{"compound": "SiMe3(NMe2) adsorbed on hydroxylated monoclinic HfO2(-111), with 2.3 terminal OH, 2.3 bridging OH and 2.3 H2O per nm²", "system": "molecular adsorption, coverage 0.76 nm⁻²", "method": "RPA@PBEsol//r²SCAN+rVV10", "remark": "not checked against measurements", "adsorption energy (negative if bound) [eV]": -0.52}